DFT results

At the DFT-PBEsol level, Cd_Ti in L12 titanium trialuminide (space group Pm-3m, cubic) (with 25% cadmium) shows a density of states within about 0.4 eV of the Fermi energy of 0.474 states/eV per atom.

At the r2SCAN+SOC level, neutral Vac_Mg (site 2 of 2) in Mg4Ta3TiN8 (space group R-3m, rhombohedral) (32-atom simulation cell) shows a density of states within about 0.4 eV of the Fermi energy of 0.254 states/eV per atom.

According to mBEEF, neutral Vac_Sb (next to 3 Al and 1 Ga) in ordered Ga0.75Al0.25P0.5Sb0.5 (space group P3m1, trigonal) (32-atom simulation cell) has a density of states within about 0.4 eV of the Fermi energy of 0.120 states/eV per atom.

According to r2SCAN+D3(BJ), Mg6LaSc (space group P4/mmm) has a density of states within about 0.4 eV of the Fermi energy of 0.497 states/eV per atom.

According to BLYP, neutral H_i in BaPdSn (space group P2_13, cubic) (24-atom simulation cell) has a density of states within about 0.4 eV of the Fermi energy of 0.410 states/eV per atom.

At the DFT (LDA) level, neutral Vac_Nb (site 2 of 2) in TiNb2WAl12 (space group Cmm2, orthorhombic) (48-atom simulation cell) shows a density of states within about 0.4 eV of the Fermi energy of 0.253 states/eV per atom.

At the r2SCAN+SOC level, neutral Vac_Rh in Mg4Rh2AuCu (space group R-3m, rhombohedral) (32-atom simulation cell) shows a density of states within about 0.4 eV of the Fermi energy of 0.382 states/eV per atom.

At the DFT-PBEsol level, Sn_Si (next to 2 Fe and 7 Zr) in Zr3Fe2Si3 (space group Cmcm, orthorhombic) (sublattice concentration 1/18) shows a density of states within about 0.4 eV of the Fermi energy of 0.822 states/eV per atom.

According to GAM, Pt5B2 (space group C2/c) has a density of states within about 0.4 eV of the Fermi energy of 0.366 states/eV per atom.

According to DFT (r2SCAN), Zn substituting for Al in TiRhCuAl (space group F-43m) (1 in 8) has a density of states within about 0.4 eV of the Fermi energy of 0.671 states/eV per atom.

At the r2SCAN+SOC level, purple plague (AuAl2) (space group Fm-3m, cubic) (remark: doubtful) shows a density of states within about 0.4 eV of the Fermi energy of 0.305 states/eV per atom.

According to DFT (r2SCAN), a neutral La-on-Zn antisite in LaNi4Zn2 (space group I4/mmm) (28-atom cell) has a density of states within about 0.4 eV of the Fermi energy of 0.755 states/eV per atom.

At the HSE12 level, ordered CaPd2Sn0.5Si1.5 (space group P-4m2, tetragonal) shows a density of states within about 0.4 eV of the Fermi energy of 0.344 states/eV per atom.

At the SCAN+rVV10 level, YGe (space group C2/c, monoclinic) shows a density of states within about 0.4 eV of the Fermi energy of 0.579 states/eV per atom.

According to HISS, C_O in SrCu7O12 (space group Im-3, cubic) (sublattice concentration 1/24) (remark: doubtful: the cells may differ in a second way, such as a distortion that only some of them made, so their differences needn't come from the stated change) has a density of states within about 0.4 eV of the Fermi energy of 0.110 states/eV per atom.

According to hybrid DFT (HSE06), neutral H_i in CaYPd6 (space group P-6m2, hexagonal) (24-atom simulation cell) has a density of states within about 0.4 eV of the Fermi energy of 0.256 states/eV per atom.

According to optB88-vdW, Sc4AsS3 (space group I4/mmm) has a density of states within about 0.4 eV of the Fermi energy of 0.498 states/eV per atom.

At the DFT (r2SCAN) level, Ir_Pt (10-fold site) in MoPt2Si3 (space group Pmc2_1, orthorhombic) (sublattice concentration 1/8) shows a density of states within about 0.4 eV of the Fermi energy of 0.182 states/eV per atom.

At the r2SCAN+SOC level, In_Al in UNi4Al (space group F-43m, cubic) (sublattice concentration 1/4) shows a density of states within about 0.4 eV of the Fermi energy of 1.282 states/eV per atom.

According to SOGGA, ZrRh2Cu (space group P4/mmm, tetragonal) has a density of states within about 0.4 eV of the Fermi energy of 0.849 states/eV per atom.

At the DFT-PBEsol level, TaRu5Al4 (space group P4/mmm) shows a density of states within about 0.4 eV of the Fermi energy of 0.556 states/eV per atom.

At the DFT (r2SCAN) level, a neutral Si vacancy in HfWSi (space group Pnma) (24-atom cell) shows a density of states within about 0.4 eV of the Fermi energy of 0.410 states/eV per atom.

According to r2SCAN-L, neutral Ga_Rh in Sc4RhZnGa2 (space group R-3m, rhombohedral) (32-atom simulation cell) has a density of states within about 0.4 eV of the Fermi energy of 0.538 states/eV per atom.

According to DFT (r2SCAN), Hf2Co2Zn (space group Immm, orthorhombic) has a density of states within about 0.4 eV of the Fermi energy of 0.786 states/eV per atom.